Computed values

The reaction O-H* + Hf(NMe2)4 → O-Hf(NMe2)3* + HNMe2 (Hf(NMe2)4 = tetrakis(dimethylamido)hafnium) at a full inhibitor layer of bis(dimethylamino)dimethylsilane (bound by SiMe2(NMe2)2 + H* → SiC4H12N* + C2H7N; 1.7 per nm²), less one molecule per cell, on a-HfO$_2$ with a surface OH coverage of 6.7 per nm² (A = 1.19 nm² per cell) was studied in HSE06-D3(BJ)//r2SCAN+rVV10 (remark: not checked against measurements; one patch of a glass that a learned potential made; other bonds change too), where its E$_{TS}$ relative to the separated reactants equals -1.76 eV, its inhibitor-induced shift in transition-state energy (inhibited minus uninhibited surface, each at its best site) equals 0.29 eV, its ΔE$_{rxn}$ (separated reactants → adsorbed products) equals -2.23 eV and its overall reaction energy, separated reactants to separated products equals -2.17 eV.
BF3 adsorbed on amorphous SiO2 with 4.1 OH per nm² (coverage 0.69 per nm², reacted: split into BF2 (on O) and F (on Si), 1 B-F bond opened) was studied in r2SCAN+rVV10 (remark: this method missed its lab check; one small patch, and a learned potential made the glass; the surface is metastable, as it has a lower form; other products may be lower), where its energy of reactive adsorption from the gas phase, negative for exothermic adsorption equals -1.48 eV.